PtCoO$_2$ delafossite, Cd-for-Co substitution, 1 in 7 by OFR2 (remark: doubtful) -> N(E) within ~0.4 eV of E$_F$ 0.503 states/eV per atom
BaRu$_2$O$_6$ [Pbam] by GGA-PBEsol -> N(E) within ~0.4 eV of E$_F$ 0.659 states/eV per atom
Ba$_6$Pt$_2$Au [P$\bar{3}$1m] by GGA-PBEsol -> N(E) within ~0.4 eV of E$_F$ 0.650 states/eV per atom
Au$_{12}$CuIn$_3$ [P4/mmm] by r²SCAN+SOC -> N(E) within ~0.4 eV of E$_F$ 0.317 states/eV per atom
L10 AuCu [P4/mmm], Pt-for-Au substitution, 1 in 16 by r²SCAN -> N(E) within ~0.4 eV of E$_F$ 0.262 states/eV per atom
V3C [Pmmn], neutral C vacancy, 32-atom cell by GGA-PBEsol -> N(E) within ~0.4 eV of E$_F$ 0.749 states/eV per atom
2H-NbS$_2$, Br-for-S substitution, 25% Br by r²SCAN+rVV10 -> N(E) within ~0.4 eV of E$_F$ 0.421 states/eV per atom
InGaAs$_2$ [Amm2], Se-for-As substitution (next to 1 As and 5 In), 1 in 24 by r²SCAN (remark: doubtful: the cells may differ in a second way, such as a distortion that only some of them made, so their differences needn't come from the stated change) -> N(E) within ~0.4 eV of E$_F$ 0.301 states/eV per atom
Fe$_2$CrCSn [P4/mmm], neutral antisite Cr on the Sn sublattice, 30-atom cell by HSE -> N(E) within ~0.4 eV of E$_F$ 0.341 states/eV per atom, spin polarisation in the vicinity of the Fermi level -12.75 %, net magnetic moment of the simulation cell (spin only) 51.36 μB, largest local spin magnetic moment μ$_{spin}$ 2.997 μB
Hf$_4$W$_2$Al$_5$Sn [P2/m], far pair by mBEEF -> N(E) within ~0.4 eV of E$_F$ 0.594 states/eV per atom
Pd$_3$Cu$_{13}$ [Amm2], neutral antisite Pd on the Cu sublattice (site 6 of 7), 32-atom cell by HSE -> N(E) within ~0.4 eV of E$_F$ 0.235 states/eV per atom
Mg$_2$Pd$_3$Si [R$\bar{3}$m], neutral antisite Pd on the Si sublattice, 24-atom cell by r²SCAN -> N(E) within ~0.4 eV of E$_F$ 0.340 states/eV per atom
V$_3$W$_3$Mo [P$\bar{1}$] by r²SCAN -> N(E) within ~0.4 eV of E$_F$ 0.739 states/eV per atom
fluorite-type CoSi$_2$, In-for-Co substitution, 1 in 16 by r²SCAN+rVV10 -> N(E) within ~0.4 eV of E$_F$ 0.287 states/eV per atom
Sc$_3$AgAl$_3$Ge$_2$ [P31m], neutral Al vacancy, 27-atom cell by LDA -> N(E) within ~0.4 eV of E$_F$ 0.516 states/eV per atom
Heusler TiPd$_2$Al [Fm$\bar{3}$m], Sc-for-Ti substitution, 1 in 8 by r²SCAN -> N(E) within ~0.4 eV of E$_F$ 0.657 states/eV per atom
rhombohedral MoB$_2$, Mg-for-Mo substitution, 1 in 8 by r²SCAN -> N(E) within ~0.4 eV of E$_F$ 0.222 states/eV per atom
PtCo$_2$Rh$_3$Al$_6$ [Cmmm] by GGA-PBEsol -> N(E) within ~0.4 eV of E$_F$ 0.436 states/eV per atom, spin polarisation in the vicinity of the Fermi level 11.97 %, largest local spin magnetic moment μ$_{spin}$ 0.447 μB, formation energy referenced to the Cmmm phases of PtCo$_5$Al$_6$ and PtRh$_5$Al$_6$ 12.11 meV per atom
Nb$_3$Mn$_5$Co$_3$Al [P3m1] by GGA-PBEsol -> N(E) within ~0.4 eV of E$_F$ 1.199 states/eV per atom
TaWMo$_3$N$_5$ [P3m1] by LDA -> N(E) within ~0.4 eV of E$_F$ 0.489 states/eV per atom
Ga$_7$Al$_3$ [P$\bar{1}$], neutral Ga vacancy (site 2 of 4), 30-atom cell by r²SCAN -> N(E) within ~0.4 eV of E$_F$ 0.373 states/eV per atom
W$_2$AlInO$_8$ [C2/c] by rSCAN -> N(E) within ~0.4 eV of E$_F$ 0.403 states/eV per atom
NbTi$_3$O$_8$ [C2/m], Hf-for-Ti substitution (site 1 of 2), 1 in 12 by HSE (remark: doubtful: the cells may differ in a second way, such as a distortion that only some of them made, so their differences needn't come from the stated change) -> N(E) within ~0.4 eV of E$_F$ 0.274 states/eV per atom
La$_2$Pt$_3$AgSi$_4$ [P$\bar{4}$m2], Ge-for-Si substitution (site 1 of 3), 12.5% Ge by vdW-DF3-opt2 -> N(E) within ~0.4 eV of E$_F$ 0.435 states/eV per atom
Ba$_2$CaAu$_3$Sn$_4$ [P$\bar{4}$m2] by HSE -> N(E) within ~0.4 eV of E$_F$ 0.412 states/eV per atom
Ag$_4$In [I4/m], Li-for-Ag substitution, 3.12% Li by optB88-vdW (remark: doubtful) -> N(E) within ~0.4 eV of E$_F$ 0.261 states/eV per atom
HfZrTi$_2$N$_4$ [R$\bar{3}$m], O-for-N substitution (next to 3 Hf and 3 Ti), 25% O by GGA-PBEsol -> N(E) within ~0.4 eV of E$_F$ 0.407 states/eV per atom
TiSnTaSe$_6$ [P3m1], I-for-Se substitution (site 6 of 6), 1 in 24 by HSE06+D3(BJ) -> N(E) within ~0.4 eV of E$_F$ 0.205 states/eV per atom
La$_6$Ag$_3$Au [Amm2] by r²SCAN -> N(E) within ~0.4 eV of E$_F$ 1.077 states/eV per atom, modulus of rigidity (Hill average) 18.27 GPa, Young's modulus E in the Hill approximation 47.14 GPa, formation energy referenced to the I4/mmm phases of La$_3$Au$_2$ and La$_3$Ag$_2$ -1.855 meV per atom, Poisson's ratio ν$_H$ in the Hill approximation 0.290, polycrystalline longitudinal elastic wave velocity v$_l$ 2.840 km/s
Ti4CrCN4 [R-3m] by GGA-PBEsol -> N(E) within ~0.4 eV of E$_F$ 0.392 states/eV per atom, spin polarisation in the vicinity of the Fermi level 0.42 %, largest local spin magnetic moment μ$_{spin}$ 1.850 μB
La$_2$Rh$_3$PtP$_4$ [C222] by GGA-PBEsol -> N(E) within ~0.4 eV of E$_F$ 0.513 states/eV per atom
Ta$_3$MoW$_2$Al$_2$ [I4mm] by OFR2 -> N(E) within ~0.4 eV of E$_F$ 0.717 states/eV per atom, formation energy referenced to the P4/mmm phases of Ta$_2$WAl and Mo$_2$WAl 18.42 meV per atom